DFT results

compound	symmetry	system	functional	remark	result
silanol-terminated SiO₂ (α-cristobalite, (101) face) with 4.9 single ≡Si–OH sites per nm²	-	C atom (in C3H11HfO6Ti; bonded to 3 H and O; one of 3 alike) of the adsorbed product of the step Hf-O-H* + Ti(OMe)4 → Hf-O-Ti(OMe)3* + MeOH (earlier: HfCl4 binds at O-H and loses Cl as HCl, then H2O replaces the grafted group's Cl with OH, releasing HCl (three times)), coverage 0.61 × 10¹⁴ cm⁻²	HSE06 ΔSCF on r²SCAN+rVV10 geometries	not checked against measurements; the product may have lower forms	core-level C 1s binding-energy shift (relative to C bonded to 3 H and O in gaseous Ti(OMe)4) 0.64 eV
amorphous In-Ga-Zn oxide (In:Ga:Zn = 1:3:2)	-	O atom (bonded to 2 Ga and 1 Zn; 3.80 Å from the defect) at an O vacancy (charge +2; the missing O was bonded to 1 Ga and 2 Zn; nearest metals Zn at 2.4 Å, Zn at 2.6 Å, Ga at 2.8 Å, Ga at 3.4 Å and Ga at 3.4 Å)	HSE06 on r²SCAN geometries	such values missed their lab check; a learned potential made the glass	quadrupole coupling C_Q of ¹⁷O 4.04 MHz
amorphous InGaZnO with metal composition In:Ga:Zn = 2:1:3 in atomic ratio	-	-	r2SCAN	a learned potential made the glass; not checked against measurements	mean electron effective mass 0.213 m_e
formation of surface-bound CHCHCHCHC from adsorbed cyclo[CCHCHCHCH] on the Si termination of PtSi(011) (lattice constants b < a < c)	-	-	rev-vdW-DF2	-	C-C distance in the transition state (breaking bond) 2.59 Å; magnitude of the transition state's imaginary frequency (rigid slab) 376 cm-1; net Bader charge on the adsorbate in the transition state -1.47 e; zero-point correction to the forward barrier -0.11 eV
2H-MoTe₂	P6₃/mmc	Ru incorporated on the Mo sublattice	G₀W₀@r²SCAN + r²SCAN+rVV10 relaxation energies	less sure for a partly filled d or f shell; not converged with the cell's size; not checked against measurements	transition level above valence band (+1/0) 0.48 eV
amorphous InGaZnO4 of low density (5.53 g/cm³)	-	O atom (neighbours Zn at 1.96 Å (which has 4 O), Zn at 2.14 Å (4 O), In at 2.14 Å (6 O), In at 2.21 Å (3 O); 2.95 Å from the defect) at an O vacancy (charge 0; the missing O was bonded to 2 In and 1 Zn; nearest metals In at 1.6 Å, In at 1.9 Å, Zn at 3.4 Å, Zn at 3.4 Å and Zn at 3.5 Å)	r2SCAN	such values missed their lab check; a learned potential made the glass	quadrupole coupling C_Q of ¹⁷O 2.08 MHz; field-gradient asymmetry η 0.50
tetragonal (P42/nmc) ZrO2 with La on 6.25% of the cation sites and V on 6.25% of the cation sites	-	stress-free, one quasi-random Zr28La2V2O64 cell	LDA	not checked against measurements	mean optical permittivity 5.66
interstitial O in non-crystalline Ga-Zn oxide of metal ratio Ga:Zn = 5:1	-	at a site where it rests at charge 0 as a peroxide ion, with O bonded to Ga at 1.94 Å, Ga at 2.27 Å, and O bonded to Ga at 1.92 Å, Zn at 2.25 Å, Ga at 2.32 Å, Fermi level at the conduction band minimum, against ½O2	r2SCAN	a learned potential made the glass; not checked against measurements, and a related check on crystals missed; a single hole may be bound too weakly; one site in one model	formation energy (charge -1) -0.56 eV
isolated N adatom on an unsupported 1T-SnS₂ monolayer	-	-	HSE06	the defect holds the carrier little better than the perfect sheet does; the same atoms are lower as another defect; such values missed their lab check	transition level above valence band (+2/+1) 0.25 eV; transition level below conduction band (+2/+1) 2.27 eV; transition level relative to the vacuum level (+2/+1) -7.19 eV
β-Si₃N₄	-	O–O defect pair (Oᵢ–O(N)), charge 0, spin 1/2, on the N site with 3 Si at a mean 1.73 Å, about Cs symmetry, nucleus: N with 3 Si at 1.71 to 1.74 Å, 2.58 Å from the atom with the most spin	HSE06	-	principal ¹⁴N hyperfine value (smallest in size) -1.78 MHz; principal ¹⁴N hyperfine value (middle in size) -1.83 MHz; principal ¹⁴N hyperfine value (largest in size) 5.77 MHz; core-polarization part of the isotropic ¹⁴N hyperfine coupling -2.36 MHz
bare Mo(110) surface	-	S atom (in CH3S; bonded to C, and to 3 Mo of the surface) of reacted MeSH (split into CH3S (on Mo) and H (on Mo)), coverage 0.89 × 10¹⁴ cm⁻²	PBEsol ΔSCF on r²SCAN+rVV10 geometries	not checked against measurements; other products may be lower	core-level S 2p3/2 binding-energy shift (relative to S bonded to H and C in gaseous MeSH, after adding the adsorbate-free surface's work function) -1.81 eV
Ir(111)-(2×2)-O (θ = 1/4, fcc sites)	-	O atom (bonded to C, and to Ir of the surface) of intact adsorbed hexafluoroacetylacetone (enol), coverage 0.98 × 10¹⁴ cm⁻²	RPBE ΔSCF on r²SCAN+rVV10 geometries	not checked against measurements; a bond of the surface opens	core-level O 1s binding-energy shift (relative to O bonded to C in gaseous Hhfac, after adding the adsorbate-free surface's work function) -1.96 eV
three-step thermal Ru ALD (Ru(acac)3 → O₃ → H₂) on Ru(0001)	-	doses: 10 Pa for 2 s then 100 Pa for 10 s then 100 Pa for 10 s, with 5 s purges, acac: acetylacetonate	a mean-field microkinetic model on RPBE//rev-vdW-DF2 (worse than guessing on published processes)	this model missed its lab check; the model has no sink for the precursor's carbon, so any that stays limits growth; etching; that may be false, as this functional puts deposition too far uphill; etching may be this functional's error	net Ru growth per cycle (400 °C) -1.1 atoms/nm²
In-Ga-Zn oxide (amorphous, 3:1:2 metal atomic ratio)	-	O atom (bonded to 2 In and 2 Zn; 3.49 Å from the defect) at an O vacancy (charge 0; the missing O was bonded to 1 In, 2 Ga and 1 Zn; nearest metals In at 1.7 Å, Ga at 2.0 Å, Zn at 2.1 Å, Ga at 2.2 Å and In at 3.7 Å)	LAK on r²SCAN geometries	such values missed their lab check; a learned potential made the glass; it may ionize in a larger cell	quadrupole coupling C_Q of ¹⁷O -1.64 MHz
SiFI₃* → SiFI₂* + I* on the Si-terminated tetragonal MoSi₂(112) surface	-	-	rev-vdW-DF2	this method missed its lab check; an adsorbate has partly split	activation barrier from the adsorbed reactant 0.02 eV
GaAs	-	H–vacancy defect pair (Hᵢ–Va(Ga)), charge -2, atom: As with 3 Ga at 2.41 to 2.42 Å, 2.2 Å from the defect	PBEsol ΔSCF on r²SCAN geometries	such values missed their lab check; one k-point can split like atoms by about 0.3 eV	core-level As 3d binding-energy shift (relative to the perfect crystal) -1.02 eV
1-dimethylamino-2-propanol adsorbed on hydroxylated α-Al2O3(0001), with 15.3 bridging OH per nm²	-	coverage 0.73 per nm², intact	r²SCAN+rVV10	-	net Bader charge on the adsorbate 0.01 e; vacuum level shift on adsorption -0.26 eV
CHCHCHCCHC + O → CCHCHCCHC + OH reaction with all species adsorbed on Rh(111)	-	-	harmonic transition-state theory on rev-vdW-DF2	this method missed its lab check on barriers	log10 of the forward rate constant in s⁻¹ (200 °C, per site at unit coverages) 0.1; log10 of the forward rate constant in s⁻¹ (300 °C, per site at unit coverages) 2.4; log10 of the forward rate constant in s⁻¹ (400 °C, per site at unit coverages) 4.0; log10 of the backward rate constant in s⁻¹ (300 °C, per site at unit coverages) 2.3
orthorhombic HfNiSi	Pnma	r2SCAN-relaxed structure, b < a < c	r²SCAN with spin–orbit coupling + Boltzmann transport with a constant relaxation time	the same calculation in r2SCAN missed its lab check on Hall coefficients for a constant mean free path; a component's sign depends on the scattering that is assumed	ordinary weak-field Hall coefficient at 295 K (negative if electron-like) (field along a) -145 ×10⁻¹⁰ m³/C; ordinary weak-field Hall coefficient at 295 K (negative if electron-like) (field along b) 36.6 ×10⁻¹⁰ m³/C; ordinary weak-field Hall coefficient at 295 K (negative if electron-like) (field along c) 100 ×10⁻¹⁰ m³/C; ordinary weak-field Hall coefficient at 295 K (negative if electron-like) (averaged over directions) -2.53 ×10⁻¹⁰ m³/C
(Ca, Si) co-doped layered hexagonal AlN with 8.33% Ca and 8.33% Si on the cation sites, layers held flat	-	epitaxial constraint: wurtzite-phase (0001), biaxial strain +2%, single quasirandom configuration, Al₄₀Ca₄Si₄N₄₈	PBEsol	not checked against measurements	energy relative to the wurtzite film 276.8 meV per formula unit
Al–Ti co-doped polar o-phase HfO₂ (Pca2_1) with Al on 6.25% and Ti on 3.12% of cation sites, compensated by vacancies on 1.56% of O sites	-	stress-free boundary conditions, one quasirandom Hf₂₉Al₂TiO₆₃ simulation cell, whole-cell polarization switching that swaps polar and spacer layers	PBEsol	not checked against measurements	switching barrier 67.6 meV per formula unit; energy of the reversed state relative to the start, with the dopants left in place 20.0 meV per formula unit; spontaneous polarization (half the charge switched along c) 44.5 μC/cm²
In-Ga-Zn oxide (amorphous, 1:2:1 metal atomic ratio)	-	Zn atom (neighbours O at 1.92, 1.96 and 1.99 Å; H at 1.69 Å; nearest metal Ga at 2.91 Å; 1.69 Å from the defect) at an O vacancy holding one H (charge -1; as H on metal; the missing O was bonded to 1 Ga and 3 Zn; nearest metals Zn at 1.7 Å, Zn at 1.8 Å, Zn at 2.3 Å, Ga at 2.8 Å and In at 3.5 Å)	LAK ΔSCF on r²SCAN geometries	not checked against measurements; a learned potential made the glass; metals trap two of the electrons, and in HSE06 such forms are almost never as stable as charge +1; without the cell's charged background, about 0.2 eV higher per unit of positive charge	core-level Zn 2p binding-energy shift (relative to its element's mean in the defect-free film) 0.25 eV
the gas-phase ion-pair formation e⁻ + InH(OtBu) → In(OtBu)⁺ + H⁻ + e⁻	-	-	ωB97M-V//ωB97X-D3(BJ)	not checked against measurements	thermochemical threshold energy at 0 K 8.30 eV
In(OH)₂(H₂O)-SbH₂ + H₂O₂ reaction in water (In–Sb bond oxidation, cluster model of InSb)	-	with 3 extra water molecules treated explicitly, 1 mol L⁻¹ etchant, oxidation via a multistep mechanism	PBE0-D3(BJ)/SMD//B3LYP-D4	this method missed its lab check; the metal has fewer neighbors than in many solids, so may react far more easily than its film; the metal may hold too few waters; ωB97M-V's barriers on metals are below measured ones	Gibbs energy barrier at 25 °C (largest rise from the reactants or any minimum reached first) 103.1 kJ/mol; log10 of the Eyring rate per bond in s⁻¹ (25 °C, 1 mol/L of etchant) -5.3
In-Ga-Zn oxide (amorphous, 2:1:2 metal atomic ratio)	-	11 non-hydroxyl O atoms (those within 4 Å of the defect) at interstitial H (charge -1; as a hydroxyl; nearest metals Zn at 2.5 Å, In at 2.6 Å, Ga at 2.6 Å, Zn at 2.6 Å and Zn at 2.7 Å)	r2SCAN	not checked against measurements; a learned potential made the glass; it may ionize in a larger cell; metals trap two of the electrons, and in HSE06 such forms are almost never as stable as charge +1; without the cell's charged background, about 0.2 eV higher per unit of positive charge	mean initial-state O 1s binding-energy shift (relative to the same atoms without the defect) 0.02 eV
clean AlN(101̄0) surface	-	C atom (in C6H18HfN3; bonded to 3 H and N; C-N 1.46 Å) of the adsorbed product of the step Hf(NMe2)4 → Hf(NMe2)3* + NMe2*, coverage 1.08 × 10¹⁴ cm⁻²	r²SCAN+rVV10	the product may have lower forms	shortest bond length C-H 1.08 Å; longest bond length C-H 1.10 Å; height above the adsorbate-free surface's top heavy atom 2.7 Å
gaseous osmium tetroxide (OsO4)	-	O atom (bonded to Os; one of 4 alike), free molecule	HSE06 ΔSCF on r²SCAN+rVV10 geometries	its lab check passed, but lacked some of these elements	core-level O 1s binding energy (from the vacuum level, calibrated to one measured line) 539.43 eV; core-level O 1s binding-energy shift (relative to O bonded to 2 H in gaseous H2O) -0.47 eV
Pca21-phase HfO₂ with scandium on 6.25% of its cation sites, 1.56% of its O sites vacant to compensate and a further 3.12% vacant without compensation	-	0 GPa, Hf₃₀Sc₂O₆₁ quasirandom supercell, single configuration, single domain, 1-axis on the long axis, 3-axis on the polarization vector as defined from cubic fluorite	r²SCAN+rVV10	not checked against measurements	piezoelectric constant e33 -1.51 C/m²; piezoelectric constant e31 -1.35 C/m²; piezoelectric constant e32 -1.32 C/m²; piezoelectric constant e15 -0.21 C/m²; piezoelectric constant e24 0.58 C/m²
gaseous Si(CF3)3	-	name: tris(trifluoromethyl)silicon	ωB97M-V//ωB97X-D3(BJ)	not checked against measurements	vertical ionization energy 10.24 eV; adiabatic ionization energy (the cation is rearranged) 6.23 eV; vertical electron affinity 2.86 eV; anion vertical detachment energy 4.35 eV
hexagonal Hf₆PtAl₂	P6̄2m	geometry optimized at the r²SCAN level	LAK + Boltzmann transport with a constant mean free path	the same calculation in r2SCAN missed its lab check; so anisotropic that a polycrystal's value can lie far from the mean	apparent carrier density from the size of the mean Hall coefficient at 295 K 1.53 ×10²² cm⁻³; Hall mobility at 295 K per nm of mean free path 2.74 cm²/(V s)
N₂(ads) → 2 N(ads) on mixed-terminated (Ni/Si) NiSi(111)	-	-	rev-vdW-DF2	not checked against measurements	reaction energy (each species adsorbed separately) -1.13 eV
unmodified (001) face of monoclinic-phase HfO₂	-	etch step CF4(g) → CF3 (on 1 Hf and 1 O) + F (on 2 Hf) (CF4 breaking its C-F bond), 1.06 nm² supercell	rev-vdW-DF2//r²SCAN+rVV10	not checked against measurements; the surface is metastable, as it has a lower form	adsorption energy before reaction (negative if bound) -0.21 eV; reaction energy (from the separated reactants to the product) -2.59 eV